| Compound | Space group | Case | Method | Remark | Result |
|---|---|---|---|---|---|
| scandium trialuminide (Al3Sc) | Pm-3m, no. 221 | free-standing 1.89 nm thick (111) film, d = 8 ML, current parallel to [1-21], T = 300 K | r2SCAN | not checked against measurements | conductance per unit width in the ballistic limit 9.22 G₀/nm; ballistic conductance per unit cross-sectional area 0.378 ×10¹⁵ S/m²; ballistic G/A as a fraction of the bulk value 0.673; CRTA conductivity divided by the bulk value at identical τ 0.378 |
| aluminium (Al) | Fm-3m, no. 225 | free-standing 0.42 nm thick (110) film, d = 3 ML, current parallel to [001], T = 300 K | PBEsol on rescaled r2SCAN geometries | not checked against measurements | ballistic conductance per width G/W at -0.2 eV relative to the Fermi level 6.71 G₀/nm; ballistic conductance per width G/W at -0.1 eV relative to the Fermi level 6.71 G₀/nm; ballistic conductance per width G/W at +0.1 eV relative to the Fermi level 6.80 G₀/nm; ballistic conductance per width G/W at +0.2 eV relative to the Fermi level 7.10 G₀/nm |
| iridium (Ir) | Fm-3m, no. 225 | free-standing 0.89 nm thick (111) film, d = 4 ML, current parallel to [1-21], T = 300 K | PBEsol on rescaled r2SCAN geometries | not checked against measurements | conductance per unit width in the ballistic limit 18.4 G₀/nm; ballistic conductance per unit cross-sectional area 1.61 ×10¹⁵ S/m²; ballistic G/A as a fraction of the bulk value 0.794; CRTA conductivity divided by the bulk value at identical τ 0.647 |
| Cu | Fm-3m | free-standing 0.76 nm thick (110) film, 6 atomic layers, with 5.5 Cl atoms/nm² adsorbed in an ordered layer on the top face, 300 K, current along [1-10] | r2SCAN | not checked against measurements | ballistic conductance per width G/W at -0.2 eV relative to the Fermi level 7.98 G₀/nm; ballistic conductance per width G/W at -0.1 eV relative to the Fermi level 7.50 G₀/nm; ballistic conductance per width G/W at +0.1 eV relative to the Fermi level 9.20 G₀/nm; ballistic conductance per width G/W at +0.2 eV relative to the Fermi level 9.36 G₀/nm |
| cobalt metal (Co) | P6_3/mmc, no. 194 | free-standing 1.39 nm thick (0001) film, d = 7 ML, current parallel to [11-20], T = 300 K | RPBE on rescaled PBEsol geometries | not checked against measurements | ballistic conductance per width G/W at -0.2 eV relative to the Fermi level 19.4 G₀/nm; ballistic conductance per width G/W at -0.1 eV relative to the Fermi level 20.6 G₀/nm; ballistic conductance per width G/W at +0.1 eV relative to the Fermi level 20.1 G₀/nm; ballistic conductance per width G/W at +0.2 eV relative to the Fermi level 21.3 G₀/nm |
| molybdenum monophosphide (MoP) | P-6m2, no. 187 | free-standing 0.8 nm thick (0001) film, 5-atomic-layer slab, Mo termination on both surfaces, ordered Cl overlayer adsorbed on the upper one at a coverage of 5.5 atoms/nm², 300 K, current ∥ [11-20] | RPBE on rescaled r2SCAN geometries | not checked against measurements; the adsorbed atoms are so close that they probably repel and overlap | conductance per unit width in the ballistic limit 7.19 G₀/nm; ballistic conductance per unit cross-sectional area 0.696 ×10¹⁵ S/m²; ballistic G/A as a fraction of the bulk value 1.15; CRTA conductivity divided by the bulk value at identical τ 0.490 |
| copper dialuminide (CuAl2) | I4/mcm, no. 140 | free-standing 1.84 nm thick (110) film, atomic layers: 17, termination: Al on both faces, as-cut spacing to next Al layer: 1.35 Å, adsorbate: ordered O on top face, coverage: 4.9 atoms/nm², temperature: 300 K, transport direction: [001] | RPBE on rescaled r2SCAN geometries | not checked against measurements | conductance per unit width in the ballistic limit 14.3 G₀/nm; ballistic conductance per unit cross-sectional area 0.591 ×10¹⁵ S/m²; ballistic G/A as a fraction of the bulk value 0.524; CRTA conductivity divided by the bulk value at identical τ 0.330; ballistic conductance normalized to the clean-film value in the same crystallographic direction 0.683 |
| molybdenum (Mo) | Im-3m, no. 229 | free-standing 0.63 nm thick (100) film, slab of 4 atomic layers, ordered Cl adlayer (10.1 atoms/nm²) on the top surface, 300 K, transport along [011] | PBEsol on rescaled r2SCAN geometries | not checked against measurements; the adsorbed atoms are so close that they probably repel and overlap | conductance per unit width in the ballistic limit 5.57 G₀/nm; ballistic conductance per unit cross-sectional area 0.690 ×10¹⁵ S/m²; ballistic G/A as a fraction of the bulk value 0.559; CRTA conductivity divided by the bulk value at identical τ 0.330 |